Calculated properties

B2GP-PLYP-D3(BJ)//ωB97X-D3(BJ) run on the gas-phase dissociative electron attachment e⁻ + Cu(Me-amd)2 → Cu(Me-amd) + Me-amd⁻, Me-amd: N,N'-dimethylacetamidinato (remark: not checked against measurements) finished: minimum energy thermochemically required for the reaction at 0 K = 0.66 eV
rev-vdW-DF2//r²SCAN+rVV10 run on clean AlAs(001)-c(4×4)β, reaction GaCl3(g) → GaCl2* + Cl* (dissociative adsorption) at the two atoms of one dimer (bare As and bare As), the dimer is the middle one of its block, 1.28 nm² cell (remark: r2SCAN+rVV10 missed its lab check on barriers) finished: activation energy Ea measured from the adsorbed state = 1.48 eV, E(TS) − E(separated reactants) = 0.63 eV, reverse activation energy = 1.26 eV
r²SCAN run on amorphous In-Ga oxide (In:Ga = 3:1), Ga atom (bonded to 5 O; 3.78 Å from the defect) at interstitial H (charge +1; as a hydroxyl; nearest metals Ga at 2.4 Å, In at 2.6 Å, In at 2.7 Å, In at 3.4 Å and In at 3.6 Å) (remark: not checked against measurements; a learned potential made the glass; without the cell's charged background, about 0.2 eV higher per unit of positive charge; with the core hole its sign may differ) finished: initial-state gallium 1s core-electron binding energy minus its mean value in the film without defects = 0.23 eV, ΔEB(Ga 1s, initial state) with respect to the same site in the defect-free cell = 0.02 eV
DD-PBE0 on HSE06 geometries run on c-indium oxide, complex formed by nitrogen replacing oxygen and magnesium replacing indium (NO–MgIn), charge +1, spin 1/2, on the In site with 6 O at a mean 2.19 Å, about C1 symmetry, nucleus: In with 5 O at 2.08 to 2.20 Å, 3.06 Å from the atom with the most spin (remark: the isotropic part lacks core polarization) finished: isotropic part of the ¹¹⁵In hyperfine interaction = -21.9 MHz, axial component of the ¹¹⁵In hyperfine tensor, (A∥ − a_iso)/2 = 1.35 MHz
GGA-PBEsol run on iridium (Ir) (space group Fm3̄m, cubic), aluminum as a solute on the (111) face, unreconstructed vicinal (332), close-packed B-type steps (triangular microfacet), terrace width 12.5 Å, one Al per 8.1 Å of step length, Al adatom at an hcp terrace site finished: Δz above the unrelaxed top layer of the terrace = 1.78 Å, d_min(Al-Ir) = 2.45 Å
HSE06-D3//r²SCAN+rVV10 run on PH₃/α-Al₂O₃(11̄02) (clean surface), molecular adsorption, coverage 0.82 nm⁻² (remark: not checked against measurements) finished: adsorption energy E_ads (negative = exothermic) = -1.00 eV
r²SCAN on r²SCAN+rVV10 geometries run on F-covered Si(100)-p(2×1) with all dimers doubly occupied (one F per dimer Si), surface Si atom (bonded to 3 Si, and to F of the adsorbate; 2.8 Å below the adsorbate-free surface's top heavy atom) beside reacted ClF3 (split into Cl (on Si) and 3 × F (on Si)), surface coverage 0.85 nm⁻² (remark: other products may be lower) finished: ground-state Bader charge of Si = 0.67 e, Bader charge on core-ionised Si, counting the hole's positive charge = -0.38 e
LDA on r²SCAN+rVV10 geometries run on wurtzite Ga₀.₆₇Sc₀.₃₃N(0001) sandwiched between short-circuited B-terminated TiB₂(0001) electrodes, 8 cation layers, chemically ordered alloy with zigzag chains of the minority cation, AlB₂-structured TiB₂ strained to fit the film, single ferroelectric domain (remark: not checked against measurements; the electrode is strained by up to 5.3%; an electrode reconstructed; an interface reacted) finished: through-thickness electric field in the film (positive along P, negative against it) = 4.7 MV/cm
PW6B95-D3(BJ)//ωB97X-D3(BJ) run on gaseous Rh(N(CH3)2)F5 (remark: spin-contaminated) finished: energy of the quartet relative to the doublet = 23.3 kJ/mol
PBE0-D3(BJ)//ωB97X-D3(BJ) run on pre-reactive complex for the protonolysis reaction ScCl₃ + PH₃ → Sc(PH₂)Cl₂ + HCl in the gas phase, spin singlet (remark: not checked against measurements) finished: ΔH(298 K) relative to separated reactants = -92.5 kJ mol⁻¹
RPBE//rev-vdW-DF2 run on reaction Si2Cl6* → 2 SiCl3* on Ni-terminated δ-Ni2Si(100) (axes b < a < c) precovered with 13.4 Si per nm², 1.05 nm² of surface per periodic cell (remark: not checked against measurements; the surface itself rearranges) finished: ΔE_rxn (species adsorbed separately) = -1.42 eV
binary-encounter-Bethe (BEB) theory on G0W0 levels//ωB97X-D3(BJ) run on gaseous Mn(CO)2, name: dicarbonylmanganese (remark: not checked against measurements) finished: k_ion (Maxwellian electrons, kBT = 2 eV) = 9.1e-16 m³/s, k_ion (Maxwellian electrons, kBT = 3 eV) = 4.3e-15 m³/s, k_ion (Maxwellian electrons, kBT = 5 eV) = 1.9e-14 m³/s, k_ion (Maxwellian electrons, kBT = 10 eV) = 8.1e-14 m³/s